Calculated properties

hexagonal Ba-Ca-In-Bi compound Ba3Ca3InBi2 (P-62m, no. 189) / r²SCAN+rVV10 / net magnetization: 0.1 μB/atom
rhombohedral manganese rhodium oxide MnRhO3 (R-3, no. 148) / r²SCAN+U / net magnetization: 0.8 μB/atom
rhombohedral lithium nickel titanium oxide LiNi2TiO6 (R3, no. 146) / r2SCAN / net magnetization: 0.3 μB/atom
monoclinic lithium lanthanum tin phosphide LiLaSnP2 (P2_1/m, no. 11) / r2SCAN / net magnetization: 0.0 μB/atom
hexagonal Tb-Ni-Al compound Tb3NiAl5 (P-62m, no. 189) / r2SCAN (remark: 4f moments left out) / net magnetization: 0.0 μB/atom
orthorhombic sodium nickel selenide Na2Ni3Se4 (Immm, no. 71) / r2SCAN / net magnetization: 0.0 μB/atom
tetragonal SrAuTeF (P4/nmm, no. 129) / r2SCAN / net magnetization: 0.0 μB/atom
rhombohedral ordered SrTe0.2S0.8 (R-3m, no. 166) / r2SCAN / net magnetization: 0.0 μB/atom